Q: What does r2SCAN+rVV10 give for the reaction O-AsCl2* + H2O → O-AsCl(OH)* + HCl (co-reactant's ligand exchange; following O-H* + AsCl3 → O-AsCl2* + HCl; the grafted As is bonded to one O of the surface) on α-cristobalite SiO2(101) at a hydroxyl coverage of 4.9 nm⁻² (one OH per silanol Si) (1.63 nm² supercell)?
A: The TS bond length of the new H-Cl bond is 1.81 Å, the TS bond length of the new As-O bond is 1.96 Å, the saddle-point distance R(O···H) of the bond broken in the reaction is 1.06 Å and the saddle-point distance R(As···Cl) of the bond broken in the reaction is 3.05 Å.